First-principles data

formula; case; method; remark; result
non-passivated silicon(111)-(2×2) bearing adatoms and rest atoms; etch step CF4(g) → CF3 (on 1 Si) + F (on 1 Si), with the surface's Si-Si parted (CF4 breaking its C-F bond), simulation cell with a 1.54 nm² cross-section parallel to the surface; transition-state theory on rev-vdW-DF2//r2SCAN+rVV10; "not checked against measurements; a spin crossing wasn't calculated"; "log10 of the reaction rate per free site (s⁻¹) from the gas at 1 Torr and 25 °C -19.7; log10 of the reaction rate per free site (s⁻¹) from the gas at 1 Torr and 250 °C -9.8; log10 of the reaction rate per free site (s⁻¹) from the gas at 1 Torr and 600 °C -4.3; log10 k_ads→TS (s⁻¹) at 25 °C, adsorbed state as reactant -12.5; log10 k_ads→TS (s⁻¹) at 250 °C, adsorbed state as reactant -1.7"
α-cristobalite SiO2(101) with 4.9 single silanols per nm²; "reaction Mg-O-H* + GaMe3 → Mg-O-GaMe2* + CH4 (next cycle's ligand exchange; following O-H* + MgCp2 → O-Mg(C5H5)* + CpH and then O-Mg(C5H5)* + H2O → O-Mg(OH)* + CpH; the grafted Mg is bonded to two O and one OH of the surface), 1.63 nm² cell"; transition-state theory on rev-vdW-DF2//r2SCAN+rVV10; "r2SCAN+rVV10 missed its lab check on barriers; a higher saddle may lie on the way; the starting surface has a lower form"; "log10 of the reaction rate per free site (s⁻¹) from the gas phase at 1 Torr and 200 °C -0.9; log10 of the reaction rate per free site (s⁻¹) from the gas phase at 1 Torr and 300 °C -0.8; log10 of the reaction rate per free site (s⁻¹) from the gas phase at 1 Torr and 400 °C -0.6; log10 surface reaction rate constant (s⁻¹, from the adsorbed state, 100 °C) -1.8; log10 surface reaction rate constant (s⁻¹, from the adsorbed state, 200 °C) 1.2; log10 surface reaction rate constant (s⁻¹, from the adsorbed state, 300 °C) 3.2"
clean InP(111)A-2×2; "reaction Ga(CH3)3(g) → Ga(CH3)2* + CH3* (dissociative adsorption; Ga(CH3)2 goes to the P atom and CH3 to the In atom) at two bonded surface atoms (bare In and bare P), 1.80 nm² cell"; transition-state theory on rev-vdW-DF2//r2SCAN+rVV10; r2SCAN+rVV10 missed its lab check on barriers; "log10 of the reaction rate per free site in s⁻¹ from the gas at 1 Torr and 400 °C 1.7; log10 of the reaction rate per free site in s⁻¹ from the gas at 1 Torr and 550 °C 1.3; log10 of the reaction rate per free site in s⁻¹ from the gas at 1 Torr and 700 °C 1.0; log10 k_ads→TS (k in s⁻¹) at 400 °C 10.0; log10 k_ads→TS (k in s⁻¹) at 550 °C 10.3; log10 k_ads→TS (k in s⁻¹) at 700 °C 10.5"
F/NH-terminated β-Si₃N₄(0001) (6.0 F/nm², 6.0 NH/nm²); "etch step (*N)2SiF2 + FNO(g) → (*N)SiF3 + *N(NO) (FNO breaking the Si-N back bond; once the site has reacted with 1 HF; the site also has a dative bond to *NH2), computational cell spanning 1.50 nm² in the surface plane"; transition-state theory on r2SCAN+rVV10; "this method missed its lab check on barriers; a lower path may exist"; "log10 of the reaction rate per free site in s⁻¹ from the gas phase at 1 Torr and 25 °C -2.0; log10 of the reaction rate per free site in s⁻¹ from the gas phase at 1 Torr and 250 °C -0.9; log10 of the reaction rate per free site in s⁻¹ from the gas phase at 1 Torr and 600 °C -0.1; log10 of the elementary-step rate constant in s⁻¹ from the adsorbed state at T = 25 °C 3.2; log10 of the elementary-step rate constant in s⁻¹ from the adsorbed state at T = 250 °C 6.3; log10 of the elementary-step rate constant in s⁻¹ from the adsorbed state at T = 600 °C 8.0"